Within DFT (r2SCAN), interstitial Fe next to interstitial H in diamond cubic Si (space group Fd-3m) (charge +2, Cs symmetry, atom: the defect's H, with 2 Si as neighbours) (remark: further local modes may be missing) is found to have a Si–H–Si valence angle of 169 °.